DFT results

| compound | case | functional | remark | ⁹¹Zr isotropic hyperfine coupling constant [MHz] |
|---|---|---|---|---|
| baddeleyite (zirconium oxide) | Ta$_{Zr}$–Al$_{Zr}$, charge -1, spin 1/2, about C1 symmetry, nucleus: Zr with 7 O at 2.04 to 2.28 Å, 3.4 Å from the atom with the most spin | r²SCAN on HSE06 geometries | hardly checked against measurements for such a metal; the isotropic part is numerically unsure by about 3 MHz; the isotropic part lacks core polarization; in a test radical the isotropic part was over 25% off the all-electron value | -10.7 |